{"compound": "orthorhombic Rh2PdHgO6", "space_group": "Cmmm", "method": "r²SCAN", "magnetization [T]": 0.13, "spin polarization at E_F [%]": -46}
{"compound": "Sr6P2NBr3", "space_group": "C2/m", "method": "r2SCAN+rVV10", "E_form [eV/atom]": -1.71}
{"compound": "Na3Dy2(BO3)3", "space_group": "Amm2", "method": "r2SCAN shifted to the HSE06 gap", "refractive index n along [100] at λ = 589 nm": 1.73, "index of refraction along b at a wavelength of 589 nm": 1.74, "refractive index along the c axis at 589 nm": 1.72}
{"compound": "monoclinic LuRaF5", "space_group": "C2/c", "method": "r²SCAN", "hole mass m_h at 7 degrees from [10−1] [m0]": 16, "hole mass m_h at 9 degrees from [101] [m0]": 28}
{"compound": "monoclinic RhTaTi3", "space_group": "C2/m", "method": "r²SCAN", "density of states at the Fermi level [per eV per atom]": 1.04}
{"compound": "tetragonal PtRhMo", "space_group": "I4mm", "method": "r²SCAN", "DOS(E_F) (with SOC) [per eV per atom]": 0.72}
{"compound": "monoclinic TiCrMg2N4", "space_group": "P2/m", "method": "r²SCAN", "mean atoms-in-molecules (AIM) charge on Mg [e]": 1.72, "mean atoms-in-molecules (AIM) charge on Cr [e]": 1.72, "mean atoms-in-molecules (AIM) charge on Ti [e]": 2.06, "mean atoms-in-molecules (AIM) charge on N [e]": -1.81}
{"compound": "trigonal Nb2CoBa3O9", "space_group": "P-3m1", "method": "r2SCAN+U", "separation of the two highest valence bands in the VBM spin channel [eV]": 0.02}
{"compound": "cubic PtCoZrMg", "space_group": "F-43m", "method": "r²SCAN", "Re ε_r at 633 nm wavelength": 8.6, "imaginary dielectric function ε_2(633 nm)": 20}
{"compound": "tetragonal CrMo4W", "space_group": "P4/mmm", "method": "r²SCAN", "W local moment [Bohr magnetons]": -0.10, "Cr local moment [Bohr magnetons]": 0.88}
{"compound": "Rb2KPaCl8", "space_group": "P2/m", "method": "r2SCAN+rVV10", "E_form [eV/atom]": -2.18}
{"compound": "hexagonal SnNi5Nd", "space_group": "P6_3/mmc", "method": "r²SCAN", "net magnetisation without the 4f contribution [μB per formula unit]": 0.00}
{"compound": "monoclinic MnZnBaF7", "space_group": "P2_1/c", "method": "HSE06", "calculated E_gap [eV]": 3.62}
{"compound": "UNi4Zn", "space_group": "F-43m", "method": "r²SCAN", "first-neighbor distance r(Ni–Ni) [Å]": 2.39, "shortest Ni–Zn distance [Å]": 2.83, "shortest U–Ni distance [Å]": 2.84}
{"compound": "Cs4PaNp3S12", "space_group": "Im-3m", "method": "r2SCAN+rVV10", "electron occupation of the 5f subshell per neptunium atom": 3.9, "centre of gravity of the occupied Np 5f states with respect to the Fermi energy [eV]": -1.40, "electron occupation of the 3p subshell per sulfur atom": 4.5, "centre of gravity of the occupied S 3p states with respect to the Fermi energy [eV]": -2.16}
{"compound": "SrPdSi3", "space_group": "I4mm", "method": "r²SCAN", "reflection dip wavelength λ_dip [nm]": 500, "reflectance at the dip [%]": 45}
{"compound": "orthorhombic Pt2FeW", "space_group": "Pmmm", "method": "r²SCAN", "cell volume per atom [Å^3/atom]": 14.6}
{"compound": "monoclinic Ta2CuSr3O9", "space_group": "C2/m", "method": "r²SCAN", "remark": "elastically unstable", "single-crystal elastic constant C11 [GPa]": 291, "single-crystal elastic constant C12 [GPa]": 95.3, "single-crystal elastic constant C13 [GPa]": 107, "single-crystal elastic constant C22 [GPa]": 249, "single-crystal elastic constant C23 [GPa]": 94.3, "single-crystal elastic constant C33 [GPa]": 284}
{"compound": "cubic SnPtMgLi", "space_group": "F-43m", "method": "r²SCAN", "single-crystal elastic constant C11 [GPa]": 126, "single-crystal elastic constant C12 [GPa]": 85.1, "single-crystal elastic constant C44 [GPa]": 75.6}
{"compound": "monoclinic Mo6AgTe6", "space_group": "C2/m", "method": "r2SCAN+rVV10", "ρλ along the worst axis [×10⁻¹⁶ Ω m²]": 234}
{"compound": "orthorhombic Ca6CoC2N7", "space_group": "P2_12_12", "method": "r²SCAN", "electron occupation of the 3d subshell per cobalt atom": 7.6, "centroid of the occupied Co 3d PDOS (E_VBM = 0) [eV]": -1.85, "electron occupation of the 2p subshell per carbon atom": 2.0, "centroid of the occupied C 2p PDOS (E_VBM = 0) [eV]": -7.40, "electron occupation of the 2p subshell per nitrogen atom": 4.4, "centroid of the occupied N 2p PDOS (E_VBM = 0) [eV]": -3.80}
{"compound": "rhombohedral ZrHf3Sc4N8", "space_group": "R-3m", "method": "r²SCAN", "electron occupation of the 3d subshell per scandium atom": 1.5, "centre of gravity of the occupied Sc 3d states with respect to the Fermi energy [eV]": -4.09, "electron occupation of the 5d subshell per hafnium atom": 2.2, "centre of gravity of the occupied Hf 5d states with respect to the Fermi energy [eV]": -4.81, "electron occupation of the 4d subshell per zirconium atom": 2.3, "centre of gravity of the occupied Zr 4d states with respect to the Fermi energy [eV]": -4.51}
{"compound": "monoclinic Zn5Pt2Sr5", "space_group": "C2/m", "method": "r²SCAN", "ħω_p [eV]": 3.32, "√⟨v_F²⟩ [×10⁵ m/s]": 4.43, "interconnect figure of merit ρλ [×10⁻¹⁶ Ω m²]": 22.2, "min. plasma freq. [eV]": 2.95, "maximum plasma frequency [eV]": 3.52, "resistivity × MFP along the best axis [×10⁻¹⁶ Ω m²]": 18.5}
{"compound": "orthorhombic Ga3CuSc2", "space_group": "Fmmm", "method": "r²SCAN", "zz component of the Cu electric-field-gradient tensor in its principal axis system [×10²¹ V/m²]": 3.20, "(V_xx − V_yy)/V_zz at the Cu site": 0.13, "abs(C_Q) for Cu [MHz]": 17.0, "highest Cu NQR frequency [MHz]": 8.54}
{"compound": "Mn2UNpO8", "space_group": "Cmmm", "method": "r2SCAN+U", "electron effective mass along the c axis [m0]": 1.7, "electron m* (∥ a) [m0]": 4.8, "conduction-band effective mass along b [m0]": 4.9}
{"compound": "rhombohedral Zn6Ir2Mg", "space_group": "R-3m", "method": "r²SCAN", "DOS(E_F) (with SOC) [per eV per atom]": 0.28, "cohesive energy with SOC [eV/atom]": 2.80}
{"compound": "monoclinic ScLaRb2Se4", "space_group": "P2/m", "method": "r2SCAN+rVV10 shifted to the HSE06 gap", "long-wavelength index of refraction": 2.32, "optical dielectric constant": 5.37, "refractive index at 589 nm": 2.50, "static electronic birefringence": 0.143, "optical birefringence at 589 nm": 0.213, "absorption threshold for vertical transitions at α = 1 μm⁻¹ [eV]": 2.93}
{"compound": "orthorhombic Sn2AuBaAs", "space_group": "Cmcm", "method": "r2SCAN+rVV10", "mean atoms-in-molecules (AIM) charge on Ba [e]": 1.33, "mean atoms-in-molecules (AIM) charge on Au [e]": -0.92, "mean atoms-in-molecules (AIM) charge on Sn [e]": 0.39, "mean atoms-in-molecules (AIM) charge on As [e]": -1.18}
{"compound": "InGaSe3", "space_group": "C2/m", "method": "r2SCAN + SOC", "SOC-induced valence-band spin splitting [meV]": 0.00, "spin-splitting coefficient α_VB [eV Å]": 0.00, "spin splitting of the conduction band [meV]": 0.00, "spin-splitting strength α in the conduction band [eV Å]": 0.00}
{"compound": "C11H10O4", "space_group": "P-1", "method": "r2SCAN+rVV10", "valence-band hole effective mass at an angle of 4° to a [m0]": 3.2, "valence-band hole effective mass at an angle of 3° to c [m0]": 20}
{"compound": "tetragonal EuRbBr3", "space_group": "I4/mcm", "method": "r2SCAN+rVV10", "E_form [eV/atom]": -2.17}
{"compound": "tetragonal Zr2CaBaO6", "space_group": "P4/mmm", "method": "r²SCAN", "calculated E_gap [eV]": 3.81}